DFT results

When CdP2 (space group P-3m1, #164) is calculated with HSE06 with spin-orbit coupling, the SOC-induced band gap narrowing (HSE06) is 0.00 eV.